{"formula": "SrCoZnGa2", "sg": "P4/mmm, No. 123", "xc": "DFT (r2SCAN)", "remark": "metallic, and in good metals electrons carry most of the heat", "B/G ratio": 1.96, "longitudinal acoustic velocity [km s⁻¹]": 4.56, "sound velocity v_T (shear mode) [km s⁻¹]": 2.52, "Debye-averaged speed of sound [km s⁻¹]": 2.80, "Debye temp. [K]": 309, "κ_L,min [W/m-K]": 0.73}
{"formula": "Sc3Cu8In", "sg": "P3m1, No. 156", "xc": "DFT (r2SCAN)", "remark": "metallic, and in good metals electrons carry most of the heat", "B/G ratio": 2.46, "longitudinal acoustic velocity [km s⁻¹]": 5.08, "sound velocity v_T (shear mode) [km s⁻¹]": 2.61, "Debye-averaged speed of sound [km s⁻¹]": 2.92, "Debye temp. [K]": 355, "κ_L,min [W/m-K]": 0.96}
{"formula": "ordered Sr0.5Ca0.5ZnIn", "sg": "P-3m1, No. 164", "xc": "DFT (r2SCAN)", "remark": "metallic, and in good metals electrons carry most of the heat", "B/G ratio": 1.28, "longitudinal acoustic velocity [km s⁻¹]": 4.09, "sound velocity v_T (shear mode) [km s⁻¹]": 2.53, "Debye-averaged speed of sound [km s⁻¹]": 2.79, "Debye temp. [K]": 282, "κ_L,min [W/m-K]": 0.59}
{"formula": "MgSnTe2", "sg": "R-3m", "xc": "r2SCAN+rVV10", "B/G ratio": 1.84, "longitudinal acoustic velocity [km s⁻¹]": 3.85, "sound velocity v_T (shear mode) [km s⁻¹]": 2.16, "Debye-averaged speed of sound [km s⁻¹]": 2.41, "Debye temp. [K]": 233, "κ_L,min [W/m-K]": 0.48}
{"formula": "Hf2ZnN", "sg": "Cmcm, No. 63", "xc": "DFT (r2SCAN)", "remark": "metallic, and in good metals electrons carry most of the heat", "B/G ratio": 1.52, "longitudinal acoustic velocity [km s⁻¹]": 5.04, "sound velocity v_T (shear mode) [km s⁻¹]": 2.98, "Debye-averaged speed of sound [km s⁻¹]": 3.30, "Debye temp. [K]": 399, "κ_L,min [W/m-K]": 1.0}
{"formula": "BiTiS2", "sg": "P2/c, No. 13", "xc": "DFT (r2SCAN)", "remark": "metallic, and in good metals electrons carry most of the heat", "B/G ratio": 3.17, "longitudinal acoustic velocity [km s⁻¹]": 4.12, "sound velocity v_T (shear mode) [km s⁻¹]": 1.94, "Debye-averaged speed of sound [km s⁻¹]": 2.18, "Debye temp. [K]": 232, "κ_L,min [W/m-K]": 0.57}
{"formula": "Y5AgSi2", "sg": "I4/mcm", "xc": "DFT (r2SCAN)", "remark": "metallic, and in good metals electrons carry most of the heat", "B/G ratio": 2.08, "longitudinal acoustic velocity [km s⁻¹]": 4.66, "sound velocity v_T (shear mode) [km s⁻¹]": 2.52, "Debye-averaged speed of sound [km s⁻¹]": 2.81, "Debye temp. [K]": 285, "κ_L,min [W/m-K]": 0.63}
{"formula": "Ta2MnFeIr2Zn2", "sg": "P-4m2, No. 115", "xc": "DFT (r2SCAN)", "remark": "metallic, and in good metals electrons carry most of the heat", "B/G ratio": 3.04, "longitudinal acoustic velocity [km s⁻¹]": 4.49, "sound velocity v_T (shear mode) [km s⁻¹]": 2.15, "Debye-averaged speed of sound [km s⁻¹]": 2.42, "Debye temp. [K]": 295, "κ_L,min [W/m-K]": 0.82}